First-principles data

GGA-PBEsol predicts that Ti₂W (space group #164) has a volume of 15.9 Å³/atom.

r²SCAN predicts that hafnium(IV) nitride (Hf₃N₄) (space group #12) has a lattice constant a of 10.54 Å, a lattice constant b of 3.192 Å, a lattice constant c of 5.615 Å, a density of 10.79 g/cm³, a mean distance to the nearest neighbour of 2.143 Å and a β of the conventional cell of 105.5 °. In experiments on Hf3N4 (cubic (c-Hf3N4), I-43d), the density is 13.06 g/cm³.

PET-OMat-S (machine-learned potential) gives CaMnCr4Se8 (space group F-43m) (+0.5% uniaxial strain along [111]) a lowest optical phonon at the zone centre (negative if imaginary) of 74.18 cm⁻¹.

GGA-PBEsol gives Al₆As₅Sb (space group #115) a volume of 23.8 Å³/atom.

rMS-RPBEl predicts that V₂MoP₃ (space group #155) has a density of states within about 0.4 eV of the Fermi level of 0.491 states/eV per atom and an energy of mixing from MoP and VP in the P-6m2 structure of -12.21 meV/atom.

GGA-PBEsol gives Si₃As₄ (space group #176) a formation energy of 0.21 eV/atom.

vdW-DF-C09 gives ordered CaS₀.₅Te₀.₅ (space group #123) a lowest optical phonon at the zone centre (negative if imaginary) of 65.45 cm⁻¹.

r2SCAN+D3(BJ)-ATM gives Zn₂As₃Br (space group #15) a lowest optical phonon at the zone centre (negative if imaginary) of 52.46 cm⁻¹, a mean electronic relative permittivity of 9.159 and a long-wavelength refractive index (mean over directions) of 3.026.